1. Fr2MgS2 [Ibam]: MS-PBEl harmonic average of the effective mass of holes over crystal directions 1.713 m₀
2. SrCrO4 [No. 88]: PBEsol harmonic average of the effective mass of holes over crystal directions 2.870 m₀, isotropic shear modulus μ (Hill approximation) 31.24 GPa, Young's modulus (Voigt–Reuss–Hill average) 82.39 GPa, elastic constant C11 119.8 GPa, elastic constant C12 57.82 GPa
3. HfPt3S8 [No. 12]: r2SCAN+D3(BJ) (remark: doubtful: differences from other cells or methods may come from unequal k-meshes, smearings or other settings) harmonic average of the effective mass of holes over crystal directions 1.087 m₀
4. AuRhO2 [No. 194]: PBEsol harmonic average of the effective mass of holes over crystal directions 3.610 m₀, isotropic shear modulus μ (Hill approximation) 50.06 GPa, Young's modulus (Voigt–Reuss–Hill average) 138.2 GPa, elastic constant C11 251.0 GPa, elastic constant C12 127.1 GPa
5. Mg2Zn3Se4Te [No. 8]: PBEsol harmonic average of the effective mass of holes over crystal directions 0.400 m₀
6. ZnCdHgO3 [No. 12]: HSE06 (remark: doubtful) harmonic average of the effective mass of holes over crystal directions 0.982 m₀
7. PbSnTe2 [No. 38], 2D sheet, 3-layer: rSCAN harmonic average of the effective mass of holes over crystal directions 0.123 m₀
8. Cs4AsP5 [No. 8]: r2SCAN harmonic average of the effective mass of holes over crystal directions 0.811 m₀
9. La4H11F [No. 8]: r2SCAN harmonic average of the effective mass of holes over crystal directions 0.511 m₀, ΔH_mix relative to LaF3 (P63/mmc) and LaH3 (P63/mmc) 7.596 meV per atom
10. Al4PAsSb2 [Amm2]: PBEsol harmonic average of the effective mass of holes over crystal directions 0.211 m₀, isotropic shear modulus μ (Hill approximation) 34.33 GPa, Young's modulus (Voigt–Reuss–Hill average) 87.46 GPa, Hill-averaged Poisson ratio 0.274, Vickers hardness HV from an empirical formula 5.184 GPa, longitudinal wave speed cL in a polycrystal 5.416 km/s
11. MgBi2F12 [P-1]: rVV10 (remark: doubtful) harmonic average of the effective mass of holes over crystal directions 4.511 m₀
12. Sr3Ta2O8 [No. 166]: PBEsol (remark: doubtful) harmonic average of the effective mass of holes over crystal directions 2.148 m₀
13. La3CuO6 [No. 10]: PBEsol harmonic average of the effective mass of holes over crystal directions 2.383 m₀, isotropic shear modulus μ (Hill approximation) 54.57 GPa, Young's modulus (Voigt–Reuss–Hill average) 143.6 GPa, Hill-averaged Poisson ratio 0.316, longitudinal wave speed cL in a polycrystal 5.543 km/s
14. K2SrZn2S4 [No. 12]: r2SCAN+D3(BJ)-ATM harmonic average of the effective mass of holes over crystal directions 0.927 m₀
15. Al4P3As [No. 156]: LDA harmonic average of the effective mass of holes over crystal directions 0.359 m₀
16. SnZrBr6 [No. 12], 2D sheet, 1-layer: GLLB-SC harmonic average of the effective mass of holes over crystal directions 0.336 m₀
17. SnGeSe3 [No. 14], 2D sheet, 1-layer: rVV10 harmonic average of the effective mass of holes over crystal directions 0.713 m₀
18. RhTeBr [C2/m], sheet, 1 layer: TASK harmonic average of the effective mass of holes over crystal directions 5.015 m₀
19. RbKGeF6 [P3m1]: WC (remark: doubtful) harmonic average of the effective mass of holes over crystal directions 7.664 m₀
20. Ba2InGaBi2 [No. 6]: r2SCAN (remark: doubtful) harmonic average of the effective mass of holes over crystal directions 0.301 m₀
21. LiH4AsCO3 [No. 14]: rVV10 harmonic average of the effective mass of holes over crystal directions 5.036 m₀
22. MgPb2S2Se [No. 156]: r2SCAN harmonic average of the effective mass of holes over crystal directions 0.235 m₀
23. Cs2PdH4 [No. 136]: HSE06 (remark: doubtful) harmonic average of the effective mass of holes over crystal directions 7.745 m₀
24. BaCaB4F16 [No. 12]: r2SCAN (remark: doubtful) harmonic average of the effective mass of holes over crystal directions 4.583 m₀
25. In2GaB7N10 [No. 1]: r2SCAN (remark: doubtful) harmonic average of the effective mass of holes over crystal directions 1.189 m₀
26. SrHOI [No. 186]: PBEsol harmonic average of the effective mass of holes over crystal directions 0.797 m₀, isotropic shear modulus μ (Hill approximation) 13.51 GPa, Young's modulus (Voigt–Reuss–Hill average) 35.78 GPa, elastic constant C11 60.74 GPa, elastic constant C12 27.36 GPa
27. ScIn2AlN4 [No. 160]: r2SCAN (remark: doubtful) harmonic average of the effective mass of holes over crystal directions 0.624 m₀
28. orthorhombic SiP2 [No. 62]: rVV10 harmonic average of the effective mass of holes over crystal directions 0.653 m₀
29. Pb2Cd2SnSe5 [No. 166]: LAK harmonic average of the effective mass of holes over crystal directions 0.568 m₀
30. CoPTe [No. 61]: r2SCAN harmonic average of the effective mass of holes over crystal directions 0.517 m₀, isotropic shear modulus μ (Hill approximation) 99.46 GPa, Young's modulus (Voigt–Reuss–Hill average) 234.0 GPa, Hill-averaged Poisson ratio 0.176, longitudinal wave speed cL in a polycrystal 5.957 km/s, transverse wave speed cT in a polycrystalline solid 3.735 km/s
31. HfZr2TiS6O2 [No. 5]: r2SCAN harmonic average of the effective mass of holes over crystal directions 0.806 m₀
32. CsLiI2 [No. 129]: PBEsol harmonic average of the effective mass of holes over crystal directions 0.611 m₀, elastic constant C11 18.83 GPa, elastic constant C12 18.96 GPa, elastic constant C13 3.55 GPa, elastic constant C33 24.52 GPa